| compound | space group | case | functional | remark | result |
|---|---|---|---|---|---|
| CrNbS<sub>4</sub> | P-6m2 | biaxial ε<sub>∥</sub> = +0.5%, (0001) plane | revTPSS | doubtful | density of states within about 0.2 eV of the Fermi level 0.495 states/eV per atom |
| CaPbTi<sub>2</sub>O<sub>6</sub> | Pmm2 | - | PBE+U | doubtful | mean electron effective mass 0.95 m_e |